Within r²SCAN, the (100) surface of LaFeSi (P4/nmm) (12.1 Å film) (remark: doubtful: it includes the strain energy of another functional's geometry) is found to have a surface formation energy of 1.45 J/m^2.
Within GGA-PBEsol, the (0001) surface plane of hcp Co (7.9 Å thick) is found to have a surface formation energy of 2.51 J/m^2. As measured, Co (β (HCP), P63/mmc) has a mean surface energy of 2.1 J/m².
The (100) surface plane of ordered Hf₀.₅Zr₀.₅O₂ (P2₁, #4) (5.0 Å thick) was studied in GGA-PBE (remark: doubtful: it includes the strain energy of another functional's geometry), where its surface formation energy equals 1.60 J/m^2.
The (100) surface plane of Sc₂InN₃ (C2/m, #12) (4.8 Å thick) was studied in GGA-PBE (remark: doubtful: it includes the strain energy of another functional's geometry), where its surface formation energy equals 2.05 J/m^2.
The (100) surface of bct Sn (I4/mmm) (6.0 Å film) was studied in GGA-PBEsol, where its surface formation energy equals 0.50 J/m^2. As measured, Sn (I41/amd) has a mean surface energy of 0.685 J/m² (in Sn vapour, wire stretching).
Within PW91, the (110) surface plane of YScN₂ (P4/mmm, #123) (11.7 Å thick) (remark: doubtful: it includes the strain energy of another functional's geometry) is found to have a surface formation energy of 0.87 J/m^2.
The (112̄0) surface plane of ordered Cd₀.₅Zn₀.₅O (P3m1, #156) (5.1 Å thick) was studied in r²SCAN, where its surface formation energy equals 0.91 J/m^2.
The (010) surface of In5NP3As (Imm2) (4.1 Å film) was studied in LDA (remark: doubtful: it includes the strain energy of another functional's geometry), where its surface formation energy equals 0.64 J/m^2.
Within PET-OMAD-S (machine-learned potential), the (112̄0) surface plane of ordered Hg₀.₅Zn₀.₅Se₀.₅Te₀.₂₅S₀.₂₅ (R3m, #160) (6.4 Å thick) is found to have a surface formation energy of 0.23 J/m^2.
Within GGA-PBE, the (100) surface plane of ZrNiSi₂ (Pmn2₁, #31) (7.7 Å thick) is found to have a surface formation energy of 1.34 J/m^2.
Within PET-OMAD-S (machine-learned potential), the (100) surface of InBi (P4/nmm) (7.5 Å film) is found to have a surface formation energy of 0.42 J/m^2.
Within MACE-MPA-0 (machine-learned potential), the (100) surface of NiPdSi2 (P21) (9.0 Å film) is found to have a surface formation energy of 1.05 J/m^2.
The (10-10) surface of MnPtTe2 (P-3m1) (14.8 Å film) was studied in MACE-MPA-0 (machine-learned potential), where its surface formation energy equals 0.22 J/m^2.
Within r2SCAN+rVV10, the (100) surface plane of LaNi₂Ge₂ (I4/mmm, #139) (8.3 Å thick) (remark: doubtful: it includes the strain energy of another functional's geometry) is found to have a surface formation energy of 1.53 J/m^2.
The (010) surface plane of ordered Ga₀.₄Al₀.₆ (C2/m, #12) (8.8 Å thick) was studied in SevenNet-l3i5 (machine-learned potential), where its surface formation energy equals 0.52 J/m^2.
The (110) surface plane of TiNiCuZn (P4mm, #99) (6.5 Å thick) was studied in GGA-PBE, where its surface formation energy equals 1.39 J/m^2.